Calculated properties

| compound | symmetry | case | functional | electronic density of states near the Fermi level (within about 0.2 eV) [states/eV per atom] |
|---|---|---|---|---|
| HfTa5Mo4(1 0 1) surface | No. 123 | 6.3-Å-thick slab | r2SCAN+SOC | 1.089 |
| Ca3Zn2Ge4 | C2/m | (010) surface, 4.2 Å film | r2SCAN+D3(BJ) | 0.511 |